{"compound": "Ta2Nb4Mo3W3", "space_group": "Cm, no. 8", "method": "GGA-PBEsol", "longitudinal wave speed cL in a polycrystal [km s⁻¹]": 5.194, "polycrystalline shear wave velocity [km s⁻¹]": 2.518, "ΘD (elastic) [K]": 331.8}
{"compound": "V2MoN3", "space_group": "R32, no. 155", "method": "r²SCAN", "longitudinal wave speed cL in a polycrystal [km s⁻¹]": 9.802, "polycrystalline shear wave velocity [km s⁻¹]": 5.910, "ΘD (elastic) [K]": 933.0}
{"compound": "Cs4Si2AsP3", "space_group": "Cm", "method": "GGA-PBEsol", "longitudinal wave speed cL in a polycrystal [km s⁻¹]": 2.816, "polycrystalline shear wave velocity [km s⁻¹]": 1.495, "ΘD (elastic) [K]": 155.6}
{"compound": "Li6AsO5I", "space_group": "F-43m, no. 216", "method": "SevenNet-l3i5 (machine-learned potential)", "longitudinal wave speed cL in a polycrystal [km s⁻¹]": 5.382, "polycrystalline shear wave velocity [km s⁻¹]": 3.076, "ΘD (elastic) [K]": 437.3}
{"compound": "Ga2AlAsSb2", "space_group": "Imm2, no. 44", "method": "GGA-PBEsol", "longitudinal wave speed cL in a polycrystal [km s⁻¹]": 4.510, "polycrystalline shear wave velocity [km s⁻¹]": 2.585, "ΘD (elastic) [K]": 286.4}
{"compound": "CaSrGe", "space_group": "F-43m, no. 216", "method": "PET-OMat-S (machine-learned potential)", "longitudinal wave speed cL in a polycrystal [km s⁻¹]": 4.186, "polycrystalline shear wave velocity [km s⁻¹]": 2.417, "ΘD (elastic) [K]": 245.3}
{"compound": "ZrAgZn2", "space_group": "F-43m, no. 216", "method": "MACE-MPA-0 (machine-learned potential)", "longitudinal wave speed cL in a polycrystal [km s⁻¹]": 4.330, "polycrystalline shear wave velocity [km s⁻¹]": 2.008, "ΘD (elastic) [K]": 260.6}
{"compound": "K3Hf2ZrTe6", "space_group": "Cm, no. 8", "method": "GGA-PBEsol", "remark": "doubtful: it relaxed to a cell whose proportions differ from the given one's by over 8%", "longitudinal wave speed cL in a polycrystal [km s⁻¹]": 3.275, "polycrystalline shear wave velocity [km s⁻¹]": 1.845, "ΘD (elastic) [K]": 196.7}
{"compound": "Cd2ZnHgTe4", "space_group": "Pm", "method": "GGA-PBEsol", "longitudinal wave speed cL in a polycrystal [km s⁻¹]": 3.154, "polycrystalline shear wave velocity [km s⁻¹]": 1.556, "ΘD (elastic) [K]": 162.8}
{"compound": "Sr2Ge", "space_group": "Fm-3m, no. 225", "method": "PET-OMat-S (machine-learned potential)", "longitudinal wave speed cL in a polycrystal [km s⁻¹]": 3.844, "polycrystalline shear wave velocity [km s⁻¹]": 2.340, "ΘD (elastic) [K]": 229.3}
{"compound": "Mg2InSc3Cu6", "space_group": "Immm, no. 71", "method": "GGA-PBEsol", "longitudinal wave speed cL in a polycrystal [km s⁻¹]": 5.083, "polycrystalline shear wave velocity [km s⁻¹]": 2.716, "ΘD (elastic) [K]": 360.7}
{"compound": "MnFe2Co", "space_group": "R-3m, no. 166", "method": "GGA-PBEsol", "remark": "doubtful", "longitudinal wave speed cL in a polycrystal [km s⁻¹]": 6.714, "polycrystalline shear wave velocity [km s⁻¹]": 3.921, "ΘD (elastic) [K]": 595.6}
{"compound": "Rh3Cu6InSn2", "space_group": "C2/m", "method": "GGA-PBEsol", "longitudinal wave speed cL in a polycrystal [km s⁻¹]": 5.054, "polycrystalline shear wave velocity [km s⁻¹]": 2.603, "ΘD (elastic) [K]": 360.1}
{"compound": "ZrWFe2", "space_group": "P4/mmm, no. 123", "method": "GGA-PBEsol", "longitudinal wave speed cL in a polycrystal [km s⁻¹]": 5.029, "polycrystalline shear wave velocity [km s⁻¹]": 2.230, "ΘD (elastic) [K]": 308.9}
{"compound": "Hf3InN4", "space_group": "Pm-3m", "method": "GGA-PBEsol", "longitudinal wave speed cL in a polycrystal [km s⁻¹]": 5.642, "polycrystalline shear wave velocity [km s⁻¹]": 3.079, "ΘD (elastic) [K]": 448.4}
{"compound": "LaYCu4", "space_group": "F-43m, no. 216", "method": "SevenNet-0 (machine-learned potential)", "longitudinal wave speed cL in a polycrystal [km s⁻¹]": 3.540, "polycrystalline shear wave velocity [km s⁻¹]": 1.201, "ΘD (elastic) [K]": 155.0}